amorphous In-Ga-Zn oxide (In:Ga:Zn = 1:4:1), O atom (of a hydroxyl; neighbours Ga at 1.93 Å (which has 4 O), Zn at 1.95 Å (4 O); H at 0.981 Å; 0.98 Å from the defect) at an O vacancy holding two H (charge +2; as one H on metal and a hydroxyl; the missing O was bonded to 2 Ga and 1 Zn; nearest metals Ga at 1.9 Å, Ga at 2.2 Å, Zn at 2.6 Å, Ga at 3.0 Å and Ga at 3.6 Å) | HSE06 ΔSCF on r2SCAN geometries (remark: a learned potential made the glass; without the cell's charged background, about 0.2 eV higher per unit of positive charge) | ΔBE(O 1s) relative to the O mean in the defect-free film 1.88 eV
Ru(0001)-(2×2) with 0.25 ML of O in hcp sites, O atom (bonded to P, and to Ru of the surface) of intact adsorbed BuPO3H2, adsorbate coverage of 0.57 per nm² | RPBE ΔSCF on r2SCAN+rVV10 geometries (remark: not checked against measurements) | core-level O 1s binding-energy shift (relative to O bonded to P in gaseous BuPO3H2, after adding the adsorbate-free surface's work function) -0.51 eV
amorphous HfO2 on amorphous InGa3Zn2O8, O atom (bonded to 1 Al at 1.94 Å, 1 Ga at 2.10 Å and 2 Hf at 2.27 to 2.28 Å; bonded to the added Al; 0.9 Å into the amorphous InGa3Zn2O8 from the interface) at Al on Ga's site with added H (charge +1; 1.4 Å into the amorphous InGa3Zn2O8 from the interface) in a stack | r2SCAN ΔSCF on HSE06 geometries (remark: atoms' shifts narrowly missed their lab check; one small model of the interface) | defect-induced shift in the O 1s binding energy of the same atom 0.25 eV
bixbyite In2O3(001) capped with amorphous Al2O3, O atom (bonded to 2 Al at 1.83 to 1.85 Å and 2 In at 2.26 to 2.34 Å; 4.0 Å from the defect's centre; at the interface) at an O vacancy with 2 N in place of 2 O beside it (charge +4; 0.9 Å into the amorphous Al2O3 from the interface) in a stack | r2SCAN ΔSCF on HSE06 geometries (remark: atoms' shifts narrowly missed their lab check; one small model of the interface; includes a wider rearrangement of the stack; atoms move off their sites) | core-level O 1s binding-energy shift (relative to the mean line inside the bixbyite In2O3 without the defect) 1.47 eV
amorphous HfO2 surface with F at an areal density of 6.7 atoms/nm², O atom (bonded to H and C; donating an H bond to F) of intact adsorbed HCOOH, adsorbate coverage of 0.84 per nm² | PBEsol ΔSCF on r2SCAN+rVV10 geometries (remark: not checked against measurements; one small patch, and a learned potential made the glass; the surface is metastable, as it has a lower form; at best metastable, as a reacted form is lower; a bond of the surface opens; less sure, as electrons probably drifted into a level that the hole pulls down) | XPS chemical shift of O 1s vs. O bonded to H and C in the free HCOOH molecule -0.89 eV
hydroxylated β-Ga2O3(010) surface with 5.8 terminal and 5.8 bridging OH groups per nm², O atom (in C2H3O2; bonded to C, and to Ga of the surface; one of 2 alike) of the adsorbed product of the step OH* + AcOH → OAc* + H2O, adsorbate coverage of 0.73 per nm² | PBEsol ΔSCF on r2SCAN+rVV10 geometries (remark: not checked against measurements; the product may have lower forms) | O 1s core-level shift (CLS) from the line of O bound to C in gas-phase AcOH -1.22 eV
amorphous Al2O3 film with Mo(110) top and bottom electrodes and 6.2 × 10¹⁴ cm⁻² of extra oxygen, O atom (bonded to 1 Al at 1.78 Å, 2 Mo at 2.02 to 2.15 Å and 1 La at 2.35 Å; bonded to the added La; 1.4 Å outside the electrode's outer plane) at La on Mo's site (0.6 Å outside the electrode's outer plane) in a stack | r2SCAN ΔSCF (remark: atoms' shifts narrowly missed their lab check; one small model of the interface; the stack has a lower, rebuilt form) | defect-induced shift in the O 1s binding energy of the same atom -0.07 eV
HfO2 on (001)-oriented Ge, O atom (bonded to 3 Hf at 2.06 to 2.26 Å; 4.0 Å from the defect's centre; 3.0 Å into the amorphous HfO2 from the interface) at a Ge dangling bond (backed by three Ge) with added Cl (charge 0; 0.2 Å into the amorphous HfO2 from the interface) in a stack | r2SCAN ΔSCF on HSE06 geometries (remark: atoms' shifts narrowly missed their lab check; one small model of the interface; includes a wider rearrangement of the stack) | oxygen 1s binding energy minus its average over the interior of the amorphous HfO2 lacking the defect -0.36 eV
a-InGaZnO (In:Ga:Zn = 3:1:1), O atom (neighbours Ga at 1.86 Å (which has 4 O), Ga at 2.09 Å (4 O), In at 2.17 Å (6 O), In at 2.33 Å (6 O); 2.36 Å from the defect) at an O vacancy (charge 0; the missing O was bonded to 1 In and 2 Ga; nearest metals In at 1.5 Å, Ga at 1.6 Å, Ga at 2.4 Å, Zn at 2.7 Å and In at 3.4 Å) | HSE06 ΔSCF on r2SCAN geometries (remark: not checked against measurements; a learned potential made the glass) | ΔBE(O 1s) relative to the O mean in the defect-free film 0.54 eV
zinc-blende InP [F-43m], O on P's site next to P on In's site, charge +1, atom: O with 3 In at 2.17 Å, part of the defect | PBEsol ΔSCF on r2SCAN geometries (remark: such values missed their lab check; one k-point can split like atoms by about 0.3 eV) | O 1s BE shift referenced to the oxygen-on-phosphorus defect with charge +1 -0.68 eV
all-amorphous Al2O3-on-InGaZn4O7 stack, O atom (bonded to 3 Zn at 1.96 to 2.04 Å and 1 In at 2.14 Å; 2.9 Å from the defect's centre; 2.8 Å into the amorphous InGaZn4O7 from the interface) at an O vacancy with added N (charge 0; spin moment 1 μB; 2.2 Å into the amorphous InGaZn4O7 from the interface) in a stack | r2SCAN ΔSCF on HSE06 geometries (remark: atoms' shifts narrowly missed their lab check; one small model of the interface; the mean of any spin-split line) | oxygen 1s binding energy minus its average over the interior of the amorphous InGaZn4O7 lacking the defect -0.46 eV
amorphous SiO2 with a surface OH density of 4.1 nm⁻², O atom (in CH3O3S; bonded to S; one of 2 alike) of the adsorbed product of the step OH* + MeSO3H → O3SMe* + H2O, adsorbate coverage of 0.69 per nm² | r2SCAN ΔSCF on r2SCAN+rVV10 geometries (remark: not checked against measurements; one small patch, and a learned potential made the glass; the surface is metastable, as it has a lower form; the product may have lower forms) | O 1s binding energy shift relative to O bonded to S in gas-phase methanesulfonic acid -0.21 eV
all-amorphous ZrO2-on-Al2O3 stack, O atom (bonded to 3 Zr at 2.12 to 2.21 Å; 1.9 Å from the defect's centre; 3.3 Å into the amorphous ZrO2 from the interface) at an O vacancy (charge 0; 4.2 Å into the amorphous ZrO2 from the interface) in a stack | r2SCAN ΔSCF on HSE06 geometries (remark: atoms' shifts narrowly missed their lab check; one small model of the interface; includes a wider rearrangement of the stack) | defect-induced shift in the O 1s binding energy of the same atom -0.45 eV
pristine Pt(111), O atom (bonded to C; O-C 1.14 Å; one of 3 alike) of intact adsorbed Mo(CO)6, adsorbate coverage of 0.94 per nm² | RPBE ΔSCF on r2SCAN+rVV10 geometries (remark: not checked against measurements; at best metastable, as a reacted form is lower; a charge-transfer final state, so the main line may lie higher) | core-level shift (CLS) of O 1s, after addition of the surface's pre-adsorption work function, with respect to O bound to C in the free hexacarbonylmolybdenum(0) molecule -1.73 eV
all-amorphous HfO2-on-Al2O3 stack, O atom (bonded to 3 Al at 1.75 to 1.95 Å; 2.4 Å from the defect's centre; 4.5 Å into the amorphous Al2O3 from the other interface) at interstitial H (charge -1; 4.7 Å into the amorphous Al2O3 from the interface) in a stack | HSE06 ΔSCF (remark: atoms' shifts narrowly missed their lab check; one small model of the interface) | oxygen 1s binding energy minus its average over the interior of the amorphous Al2O3 lacking the defect -0.73 eV
a-InGaZnO (In:Ga:Zn = 1:1:2), O atom (neighbours Ga at 1.76 Å (which has 3 O), Zn at 1.97 Å (4 O), Zn at 2.02 Å (5 O); 2.72 Å from the defect) at an O vacancy holding one H (charge +1; as H on metal; the missing O was bonded to 2 Ga and 1 Zn; nearest metals Ga at 1.7 Å, Zn at 2.1 Å, Ga at 2.4 Å, Zn at 3.5 Å and Zn at 3.6 Å) | r2SCAN ΔSCF (remark: not checked against measurements; a learned potential made the glass; without the cell's charged background, about 0.2 eV higher per unit of positive charge) | ΔBE(O 1s) relative to the O mean in the defect-free film 0.11 eV